## Ag (Fm-3m), Ga on Ag's site
RPBE results
remark: the same calculation in PBEsol missed its lab check
defect relaxation volume: -1.8 Å3
formation energy sensitivity to equibiaxial tensile strain in the (111) plane, ∂E_form/∂ε: 10 meV/%
formation energy change per unit tensile strain under [100] uniaxial stress: 1 meV/%

## hexagonal La2O3 (P-3m1), vanadium (V, which isn't a vacancy) on La's site, in its lowest form at each charge
DFT (r2SCAN) results
remark: not checked against measurements
defect relaxation volume in charge state +1 at E_F = E_VBM: -1.1 Å3
relaxation volume for q = +1, E_F at the CBM: -0.9 Å3

## 4H-SiC (P63mc), interstitial F, in the lowest form on its migration path
hybrid DFT (HSE06) results
remark: a rival form or path lies close; not checked against measurements
defect relaxation volume in charge state -1 at E_F = E_VBM: 8.8 Å3
relaxation volume for q = -1, E_F at the CBM: 8.5 Å3

## zinc-blende indium(III) phosphide (F4̄3m), pair made of a missing In atom and a missing P atom (V_In–V_P), most stable configuration of each charge state
DD-r2SCAN results
defect relaxation volume in charge state +1 at E_F = E_VBM: 4.7 Å3
relaxation volume for q = +1, E_F at the CBM: 18.7 Å3
biaxial strain coefficient of the defect formation energy ((001) plane, tensile positive), lowest value over all orientations, charge state +1, Fermi energy at the valence-band edge: -46 meV/%
largest (most positive) strain derivative of the formation energy among defect orientations, (001) biaxial tension, charge state +1, Fermi level at the valence band maximum: -5 meV/%
lowest slope of formation energy vs. tensile strain among defect orientations, uniaxial stress along [110], charge +1, Fermi level at the valence band maximum: -38 meV/%
max ∂E_form/∂ε for [110] uniaxial stress, tension positive, maximum taken over orientations, charge state q = +1, ε_F = VBM: 2 meV/%

## molybdenum (Im3̄m), H–vacancy complex, nearest neighbors of H: 5 Mo
DFT (r2SCAN) results
remark: rough, from a coarse k-mesh
defect relaxation volume: -5.0 Å3

## m-zirconium dioxide, pair made of a missing Zr atom and H at an interstitial site (V_Zr–Hᵢ), most stable configuration of each charge state
hybrid DFT (HSE06) results
remark: not checked against measurements
defect relaxation volume in charge state -3 at E_F = E_VBM: 5.3 Å3
relaxation volume for q = -3, E_F at the CBM: 7.0 Å3
linear strain dependence of the formation energy under in-plane biaxial tension on (001), defect charge -3, Fermi level pinned at the valence band edge: -200 meV/%
dE_f/dε (uniaxial stress ∥ [100], tensile ε > 0, q = -3, E_F = E_VBM): -141 meV/%

## zinc-blende boron nitride, Co at an interstitial site (Coᵢ), in the most stable geometry along its diffusion pathway
hybrid DFT (HSE06) results
remark: a rival form or path lies close; not checked against measurements
defect relaxation volume for q = 0: 16.0 Å3

## diamond (carbon), Au at an interstitial site (Auᵢ), in the most stable geometry along its diffusion pathway
DFT (r2SCAN) results
remark: this method missed its lab check
defect relaxation volume in charge state +1 at E_F = E_VBM: 25.7 Å3
relaxation volume for q = +1, E_F at the CBM: 26.6 Å3

## wurtzite GaN (P63mc), O on N's site next to a vacancy of N, in the lowest form on its migration path
DFT (r2SCAN) results
remark: the pair may not be bound; a rival form or path lies close; not checked against measurements
defect relaxation volume in charge state +2 at E_F = E_VBM: 0.2 Å3
relaxation volume for q = +2, E_F at the CBM: 11.7 Å3

## bixbyite indium(III) oxide, Cu at the In position (Cu_In), most stable configuration of each charge state
HSEsol results
remark: the spin is unsure; not checked against measurements
defect relaxation volume in charge state +1 at E_F = E_VBM: -6.8 Å3
relaxation volume for q = +1, E_F at the CBM: -1.3 Å3

## m-hafnia, Zr at an interstitial site (Zrᵢ), in the most stable geometry along its diffusion pathway
DFT-PBEsol results
remark: a rival form or path lies close; not checked against measurements
defect relaxation volume in charge state +2 at E_F = E_VBM: 10.1 Å3
relaxation volume for q = +2, E_F at the CBM: 13.1 Å3

## rutile stannic oxide, pair made of N at the O position and N at the O position (N_O–N_O), most stable configuration of each charge state
hybrid DFT (HSE06) results
remark: not checked against measurements
defect relaxation volume in charge state -1 at E_F = E_VBM: 6.1 Å3
relaxation volume for q = -1, E_F at the CBM: -2.7 Å3

## beta-silicon nitride, C at an interstitial site (Cᵢ), in the most stable geometry along its diffusion pathway
hybrid DFT (HSE06) results
remark: not checked against measurements
defect relaxation volume in charge state -2 at E_F = E_VBM: 9.0 Å3
relaxation volume for q = -2, E_F at the CBM: 4.6 Å3

## Al₅W (P6₃22), off-center Cl on the W site
DFT (r2SCAN) results
defect relaxation volume (216-site supercell): 17.0 Å3
d_min(defect–Al): 2.31 angstrom
off-center displacement of the Cl defect atom: 1.02 angstrom

## c-silicon, pair made of a substitutional Ga impurity and a substitutional Ga impurity (Ga_Si–Ga_Si), most stable configuration of each charge state
hybrid DFT (HSE06) results
defect relaxation volume for q = 0: 10.0 Å3
strain derivative of the formation energy in charge state 0 under tensile biaxial strain in the (001) plane: -77 meV/%
minimum ∂E_form/∂ε over orientations, uniaxial tension along [110] with lateral relaxation, charge state 0: -73 meV/%
strain derivative of the defect formation energy for uniaxial stress along [110] (tensile strain positive), charge state 0, maximum over defect orientations: 2 meV/%

## zinc-blende SiGe (F-43m), Cd on Si's site, an ordered alloy, in its lowest form at each charge
DFT (r2SCAN) results
remark: not checked against measurements
defect relaxation volume in charge state -1 at E_F = E_VBM: 11.2 Å3
relaxation volume for q = -1, E_F at the CBM: 14.0 Å3
linear strain dependence of the formation energy under in-plane biaxial tension on (001), defect charge -1, Fermi level pinned at the valence band edge: -77 meV/%
lowest slope of formation energy vs. tensile strain among defect orientations, uniaxial stress along [110], charge -1, Fermi level at the valence band maximum: -63 meV/%
max ∂E_form/∂ε for [110] uniaxial stress, tension positive, maximum taken over orientations, charge state q = -1, ε_F = VBM: -11 meV/%